Formula & Case & Functional & Remark & E_seg of Ce from mid-film, negative = favorable [eV per Ce] \\
\hline
substrate-free ultrathin film of anatase-type TiO₂ (parent space group I41/amd, (101) orientation, 6 cation layers) & 1 Ce_Ti in a bare 2×1 cell of 39 Å², dopants in the first cation layer & r2SCAN on r2SCAN+rVV10 geometries & the same calculation in r2SCAN+rVV10 missed its lab check & -1.001 \\